DFT results

When BiMg<sub>2</sub>ScMo<sub>6</sub>O<sub>24</sub> in Pc is calculated with r²SCAN, the elastic shear modulus is 22 GPa and the Young's modulus is 49 GPa.
We ran r2SCAN+rVV10 on Ta<sub>2</sub>Ga<sub>2</sub>C in P6<sub>3</sub>/mmc and found that its calculated bandgap is 0.00 eV.